compound; space group; system; method; formation enthalpy [eV]
Mn₈Sb₁₆O₃₃; #1; neutral O vacancy (VO), in the oxygen-rich limit; r²SCAN+U; 0.86
B13C3N12; P-3m1; neutral N vacancy, N-rich; DFT (r2SCAN); 6.43
PtTi15O32; C2; neutral O vacancy, O-rich; DFT (r2SCAN); 2.79
Ta₇Ni₃O₂₀; #65; neutral O vacancy (VO), in the oxygen-rich limit; DFT (r2SCAN); 5.27
orthorhombic LuFeO3; Pnma; neutral Lu vacancy, Lu-rich; DFT (r2SCAN); 10.31
In₄Pt₂Th₅; #55; neutral In vacancy (VIn), in the indium-rich limit; DFT (r2SCAN); 1.79
α-GaLiO₂; -; neutral Ga vacancy (VGa), in the gallium-rich limit; DFT (r2SCAN); 9.61
Zn₂As₂O₇; #15; neutral O vacancy (VO), in the oxygen-rich limit; DFT (r2SCAN); 2.14